Compound, Symmetry, System, Method, Remark, Result
TiRuRhAl, "F-43m, #216", -, PBEsol, -, calculated band gap 0.00 eV
C3H9BrSn, "P2_1/m, #11", -, rVV10, doubtful, mean electron effective mass 0.58 m_e
anti-K2NiF4-type K4OBr2, -, under uniaxial strain of +1% in the [110] direction, HSE06@PBE, -, calculated smallest direct gap 2.482 eV
RbMgCrCl6, "P312, #149", -, r2SCAN, -, volume 28.1 Å³/atom
EuCu2Si2, I4/mmm, at 16 GPa, PBEsol, -, change in volume -10.74 %
Ba2BiNbO6, "C2/m, #12", -, HSE06, -, mean electron effective mass 0.48 m_e
Mn4CoGe, "Cmmm, #65", -, PBEsol, doubtful, density 8.724 g/cm³; mean distance to the nearest neighbour 2.461 Å; lattice constant a 3.477 Å; lattice constant b 10.89 Å; lattice constant c 3.532 Å; mean distance from the Co site to its 12 nearest neighbours 2.527 Å
LaYAl2O6, "Imm2, #44", P = 12 GPa, r2SCAN, -, volume 10.0 Å³/atom